[r2SCAN+D4] Hg2O [P3121]: ΔH_f = -0.3 eV per atom
[DFT (r2SCAN)] orthorhombic CaSc2O3 [Immm]: ΔH_f = -3.1 eV per atom
[r2SCAN+rVV10] orthorhombic CsGe2Cl5 [Pmn2_1]: volume = 30 Å³/atom
[r2SCAN with the coupling to phonons] tetragonal Tb2InGe2 [P4/mbm]: γ (r2SCAN) = 7.91 mJ/(mol K²)